With PBEsol, we obtain for the Hf6NiSe2 (10-10) surface [No. 189] (thickness t = 19.0 Å) a surface energy γ of 1.43 J/m². With BEEF-vdW, we obtain for the Ge(Al) defect in Ti6Al2N [No. 164] (on 1 of 6 sublattice sites) a DOS near EF (about ±0.4 eV) of 1.014 states/eV per atom. Calculations on the Y2RhAl4Ge2 (100) surface [No. 139] (thickness t = 4.2 Å) with HISS yield a workfunction of 3.88 eV. Calculations on the Ta(Zr) defect in Zr2Fe2In [No. 127] (on 1 of 12 sublattice sites) with r²SCAN yield a DOS near EF (about ±0.4 eV) of 0.704 states/eV per atom, a near-EF spin polarization of -8.58 %, a net spin magnetic moment per cell of 20.51 Bohr magnetons and a largest local spin magnetic moment μ_spin of 2.355 Bohr magnetons.